Calculated properties

| compound | case | method | remark | ionisation energy of occupied level 6, counted from the highest, degenerate levels grouped [eV] | ionisation energy of occupied level 7, counted from the highest, degenerate levels grouped [eV] |
|---|---|---|---|---|---|
| gaseous SiMeF | name: fluoro(methyl)silicon | G0W0@ωB97X-D3(BJ)//ωB97X-D3(BJ) | not checked against measurements | 22.9 | 36.8 |